B incorporated on the Hf sublattice in baddeleyite-type HfO<sub>2</sub> (relaxed off-site B, interstitial–vacancy-like configuration, defect charge +3) was studied in PBEsol, where its B–O distance (4th nearest O among the neighbors of B and of its original site) equals 1.89 Å, its B–O bond-stretching force constant (4th closest O atom among the neighbours of B and of its original site) equals -3.0 eV/Å², its B–O distance (5th nearest O among the neighbors of B and of its original site) equals 2.67 Å, its B–O bond-stretching force constant (5th closest O atom among the neighbours of B and of its original site) equals 0.5 eV/Å², its B–O distance (6th nearest O among the neighbors of B and of its original site) equals 2.78 Å and its B–O bond-stretching force constant (6th closest O atom among the neighbours of B and of its original site) equals 0.2 eV/Å².